First-principles data

Calculations on a silver substitutional on hafnium in HfZrO4 in No. 7 (polar orthorhombic phase, Hf and Zr in alternate (001) planes, charge -2, spin 1/2, about C1 symmetry, nucleus: O with 1 Hf at 2.06 Å, 1 Zr at 2.06 Å and 1 Ag at 2.10 Å, 2.1 Å from the atom with the most spin) with HSE06 hybrid DFT yield a ¹⁷O Fermi contact term of -60.1 MHz, a uniaxial hyperfine constant b of the oxygen-17 nucleus (A∥ = a + 2b) of -21.4 MHz, an electric quadrupole interaction constant eQV_zz/h of O-17 of -3.57 MHz, a quadrupole asymmetry parameter of 0.63, an atomic spin population (Voronoi partitioning) of 0.128 electrons and a Ns↑ − Ns↓ in the atom's PAW sphere of 0.008 electrons.

Calculations on the band of the antisymmetric Ti-N stretch of N bonded to two C, Ir and Ti (mixed with the skeletal bend at N bonded to two C, Ir and Ti; one mode per cell) at the reacting site after the step Ti(NMe2)4 → Ti(NMe2)3* + NMe2* on bare Ir(111) surface (1.0 nm² cell) with r2SCAN+rVV10 (remark: the product may have lower forms) yield a mean length of the bonds involved in the stretch of 2.032 angstrom, a longitudinal interatomic force constant (Cartesian IFC) of the bond of 10.3 eV/Å² and a weight of the assigned motion in the band of 42 %.

Calculations on the recoil ejection of AlF from the surface of F-modified Al(111) (3.6 F nm⁻² added to the bare surface) (kick along the outward normal to the group AlF as a whole with ligands that it shared with its neighbours, which has 8 Al-Al and 1 F-Al bonds to the surface and whose Al lies 3.72 Å below the highest atom, 0.83 nm² cell at 0 K, one trajectory after a recoil of 4.942 eV) with r2SCAN molecular dynamics yield a net rise of the AlF over the first 13.07 fs of 0.58 angstrom, a net rise of the AlF over the first 23.79 fs of 1.01 angstrom, a net rise of the AlF over the first 39.96 fs of 1.54 angstrom, a net rise of the AlF over the first 57.89 fs of 2.01 angstrom, a net rise of the AlF over the first 84.41 fs of 2.55 angstrom and a net rise of the AlF over the first 113.47 fs of 3.01 angstrom.

Calculations on a Zn atom (bonded to 4 O; 2.75 Å from the defect) at interstitial H (charge -1; as a hydroxyl; nearest metals Ga at 2.4 Å, Ga at 2.5 Å, Zn at 2.8 Å, Ga at 2.9 Å and Ga at 3.0 Å) in amorphous Ga-Zn-O with Ga:Zn = 5:1 with HSE06 on r2SCAN geometries (remark: such values missed their lab check; a learned potential made the glass; metals trap two of the electrons; includes a lasting rearrangement of the glass; the sign means little, as η is near 1) yield a ⁶⁷Zn quadrupolar coupling constant C_Q of -14.7 MHz.